Computed values

Crystal & Space group & System & Functional & Result \\
\hline
VCo2NiSi5(100) surface & Imm2 & 7.5 Å film & r²SCAN & nearest-neighbor distance averaged over all atoms 2.270 Å; extent of the slab's atomic coordinates along the surface normal 5.720 Å; minimum interatomic distance 2.198 Å \\
ScTe (scandium monotelluride) & P63/mmc & (11-20) face, 8.1 Å film & HSE & vacuum work function 3.4 eV \\